Formula  Case  Theory  Remark  E_B(Ti 2p3/2) − E_B(substrate Ti 2p3/2) [eV]
clean anatase TiO2(101) surface  surface Ti atom (bonded to 5 O, and to F of the adsorbate; 0.8 Å below the adsorbate-free surface's top heavy atom; one of 2 alike) beside intact adsorbed hexafluorobutadiene, adsorbed at a surface density of 0.86 × 10¹⁴ per cm²  HSE06 ΔSCF on r²SCAN+rVV10 geometries  its lab check passed, but had no case like this; at best metastable, as a reacted form is lower; less sure, as electrons probably drifted into a level that the hole pulls down; less sure for a transition metal in a compound  -0.12
pristine TiN(100)  surface Ti atom (bonded to 5 N, and to F of the adsorbate; 0.1 Å below the adsorbate-free surface's top heavy atom; one of 4 alike) beside the adsorbed product of the step WF5* → WF4* + F* (earlier: WF6 dissociates at its bond to F), adsorbed at a surface density of 0.86 × 10¹⁴ per cm²  PBEsol ΔSCF on r²SCAN+rVV10 geometries  its lab check passed, but had no case like this; the product may have lower forms  0.16
pristine (001) facet of C54-type TiSi2  surface Ti atom (bonded to 8 Si, and to Cl of the adsorbate; 0.1 Å above the adsorbate-free surface's top heavy atom; one of 2 alike) beside intact adsorbed WCl5, adsorbed at a surface density of 0.64 × 10¹⁴ per cm²  PBEsol ΔSCF on r²SCAN+rVV10 geometries  its lab check passed, but had no case like this; the thin slab distorts; the surface is metastable, as it has a lower form; at best metastable, as a reacted form is lower  0.64